Simulation summary

[harmonic transition-state theory on RPBE//rev-vdW-DF2] the reaction Zn(C2H5)2F* + MoF4* → Mo(C2H5)F4* + Zn(C2H5)F* on Mo(110) (remark: the barrier may be far too high, as the path may not begin at the reactant's lowest pose; only an estimate, as no saddle converged): log10 of the reverse rate constant in s⁻¹ at 300 °C, per site at unit coverages = 3.9